DFT-r2SCAN predicts that AgTi2Zn3 (P4/mmm) has a bulk elastic modulus of 112 GPa.

DFT-r2SCAN gives Ag3BaMg2 (Cmcm) a bulk elastic modulus of 39 GPa.

r²SCAN+rVV10 predicts that C15H14N2O (P-1) has a bulk elastic modulus of 13 GPa.

DFT-r2SCAN predicts that Fe4MoRh (F-43m) has a bulk elastic modulus of 192 GPa.

DFT-r2SCAN predicts that LaNiP2Rh (P4/nmm) has a bulk elastic modulus of 146 GPa.

DFT-r2SCAN predicts that Y2IrAuC (P4/mmm) has a bulk elastic modulus of 131 GPa.

r²SCAN+rVV10 gives Ba6Se5 (C2/m) a bulk elastic modulus of 32 GPa.

DFT-r2SCAN gives Co8RhSe8 (Fm-3m) a bulk elastic modulus of 72 GPa.

DFT-r2SCAN predicts that Co4Fe3 (R-3m) has a bulk elastic modulus of 200 GPa.

DFT-r2SCAN gives Y2AgGa (Fm-3m) a bulk elastic modulus of 73 GPa.

DFT-r2SCAN gives LaRh4Y (F-43m) a bulk elastic modulus of 154 GPa.

DFT-r2SCAN gives ordered Mg0.25Zn0.75F2 (Cm) a bulk elastic modulus of 90 GPa.